ZnCa2O3 in Immm; DFT-LDA; elastic Debye temperature 478.3 K